First-principles data

Crystal & Symmetry & Case & Functional & Result \\
\hline
CuAu-I ordered In$_{0.5}$Ga$_{0.5}$As & P-4m2, No. 115 & sulfur–vacancy complex (S$_{As}$–V$_{As}$), atomically ordered alloy & HSE06 hybrid DFT & metastable transition level above valence band (+1/0) 0.50 eV; metastable transition level below conduction band (+1/0) 0.13 eV \\
Sn$_{2}$OF$_{2}$ (010) & C2/m, No. 12 & Sn-terminated, with 2 F beneath & r2SCAN+rVV10 & outer atoms move out from slab middle (Sn) 0.00 Å \\